DFT results

Formula & Symmetry & System & Theory & Result & experiment \\
\hline
K4CdP2 & R-3m & - & r2SCAN & mass per unit volume 2.18 g/cm³; ΔE vs. competing phases -69 meV per atom; energy of cohesion 2.09 eV atom⁻¹ & - \\
Nb2VSe8S & P21/m & - & r2SCAN+rVV10 & mass per unit volume 5.92 g/cm³; energy of cohesion 4.35 eV atom⁻¹; electronic DOS g(E_F) 0.16 per eV per atom & - \\
TiF4 & P212121 & - & r2SCAN+U+rVV10 & mass per unit volume 3.41 g/cm³ & TiF4 (Pnma): density 2.798 g/cm³ (293.7 K) \\
Sr(CF4)6(PF6)2 & R-3 & - & r2SCAN+rVV10 & mass per unit volume 2.54 g/cm³; ΔE vs. competing phases 18 meV per atom; energy of cohesion 4.33 eV atom⁻¹ & - \\
tetragonal LiYO2 & - & - & r2SCAN & mass per unit volume 4.16 g/cm³; ΔE vs. competing phases 30 meV per atom; energy of cohesion 5.98 eV atom⁻¹ & LiYO2 (phase not stated): density 4.12 g/cm³ \\
BC3N & P3m1 & - & r2SCAN & mass per unit volume 2.51 g/cm³; energy of cohesion 7.24 eV atom⁻¹; electronic DOS g(E_F) 0.04 per eV per atom & - \\
NbV2Mn6 & I4/mmm & - & r2SCAN & mass per unit volume 6.69 g/cm³; ΔE vs. competing phases 27 meV per atom; energy of cohesion 4.00 eV atom⁻¹; electronic DOS g(E_F) 0.52 per eV per atom & - \\
BiCuNi2O6 & Pnnm & - & r2SCAN+U+rVV10 & mass per unit volume 7.53 g/cm³; ΔE vs. competing phases 121 meV per atom & - \\
La2MgZrSe6 & Pnnm & no spin & r2SCAN & mass per unit volume 5.86 g/cm³; energy of cohesion 4.93 eV atom⁻¹ & - \\
Cs2O & P42/mnm & - & r2SCAN & mass per unit volume 4.42 g/cm³; ΔE vs. competing phases 83 meV per atom; energy of cohesion 2.43 eV atom⁻¹ & Cs2O (R-3m): cohesive energy 2.47 eV per atom (atomization enthalpy at 298 K, from measured heats, thermochemical cycle); Cs2O (hexagonal, R-3m): density 4.65 g/cm³ (298 K) \\
Mg2Ga2O5 & P-1 & - & r2SCAN & mass per unit volume 4.98 g/cm³; ΔE vs. competing phases 39 meV per atom; energy of cohesion 5.07 eV atom⁻¹ & - \\
MnRh3Sb4 & P21 & - & r2SCAN+rVV10 & mass per unit volume 9.14 g/cm³; ΔE vs. competing phases 80 meV per atom; energy of cohesion 4.45 eV atom⁻¹; electronic DOS g(E_F) 0.46 per eV per atom & - \\
Eu3Cu2Se4 & P3 & - & r2SCAN & mass per unit volume 6.60 g/cm³; ΔE vs. competing phases 113 meV per atom; energy of cohesion 4.24 eV atom⁻¹; electronic DOS g(E_F) 0.78 per eV per atom & - \\
PtOF2 & Pnnm & - & r2SCAN+rVV10 & mass per unit volume 8.81 g/cm³; ΔE vs. competing phases 4 meV per atom; energy of cohesion 3.85 eV atom⁻¹ & - \\
LaBiZnO4 & P21/c & no spin & r2SCAN+rVV10 & mass per unit volume 7.31 g/cm³; energy of cohesion 5.09 eV atom⁻¹ & - \\
K5Ti2F13 & Cm & - & r2SCAN & mass per unit volume 2.62 g/cm³; ΔE vs. competing phases 40 meV per atom; energy of cohesion 4.69 eV atom⁻¹ & - \\
Y2Cr3Ge & C2 & - & r2SCAN & mass per unit volume 5.63 g/cm³; ΔE vs. competing phases 279 meV per atom; energy of cohesion 3.90 eV atom⁻¹; electronic DOS g(E_F) 0.72 per eV per atom & - \\
Ag2GaO(BO3) & P-3 & - & r2SCAN & mass per unit volume 6.36 g/cm³; ΔE vs. competing phases 81 meV per atom; energy of cohesion 4.74 eV atom⁻¹ & - \\
ReRuIr2 & P-6m2 & - & r2SCAN & mass per unit volume 19.77 g/cm³; ΔE vs. competing phases 65 meV per atom; energy of cohesion 7.15 eV atom⁻¹; electronic DOS g(E_F) 0.69 per eV per atom & - \\
Ag2InSbO6 & P-1 & - & r2SCAN+rVV10 & mass per unit volume 7.07 g/cm³; ΔE vs. competing phases 50 meV per atom; energy of cohesion 3.99 eV atom⁻¹; electronic DOS g(E_F) 0.08 per eV per atom & - \\
Y2TaO5 & Cm & - & r2SCAN & mass per unit volume 6.64 g/cm³; ΔE vs. competing phases 83 meV per atom; energy of cohesion 7.32 eV atom⁻¹ & - \\
HgSc5Cr5F30 & P1 & - & r2SCAN+U & mass per unit volume 3.46 g/cm³; ΔE vs. competing phases 17 meV per atom & - \\
InZr3N5 & Pbam & - & r2SCAN & mass per unit volume 6.77 g/cm³; ΔE vs. competing phases 121 meV per atom; energy of cohesion 6.13 eV atom⁻¹ & - \\
ErFe4Ge2 & P42/mnm & - & r2SCAN & mass per unit volume 8.47 g/cm³; ΔE vs. competing phases 63 meV per atom; electronic DOS g(E_F) 0.49 per eV per atom & - \\